First-principles data

Within r²SCAN, Mo5Ru3Al2 (110) (#123) is found to have a surface energy of 2.6 J/m2.

Within optB86b-vdW, In2SbTe4 (R-3m) is found to have a density of 6.49 g/cm³, an energy above competing phases of 23 meV/atom and a states at Fermi level of 0.29 per eV per atom.

Ca8YBiS4F14 (#99) was studied in r2SCAN+rVV10, where its volume equals 16 Å³/atom.

MgBe2S3 (#160) was studied in r2SCAN+rVV10, where its shear modulus equals 25 GPa and its Young's modulus equals 69 GPa.

Within r2SCAN+rVV10, TlAl3As4 (#121) is found to have a magnetic moment of 0.0 μB/atom.

GeSeS (#14) (gap: HSE06) was studied in r2SCAN with the gap of HSE06, with independent particles, where its thickness for an optical density of 3 at 193 nm equals 68 nm, its film's refractive index n at 193 nm equals 2.39 and its film's extinction coefficient k at 193 nm equals 1.52.

BaWNF5 (#31) was studied in HSE, where its volume equals 15 Å³/atom.

SrAuIn6 (P4/mmm) was studied in r²SCAN, where its bulk modulus equals 49 GPa.

Within HSE, beta-indium(III) iodide is found to have a computed least direct gap of 3.22 eV.

Within r²SCAN, the (010) surface of GaP2 (Cmc21) is found to have a surface energy of 0.1 J/m2.

vanadium pentoxide (V2O5) (#11) was studied in r2SCAN+U, where its bulk modulus equals 33 GPa. Measurements on V2O5 (Pmmn) find a bulk modulus of 50 GPa.

Within r²SCAN, Mo2RuAl4B2 (Pmmm) is found to have a volume of 12 Å³/atom.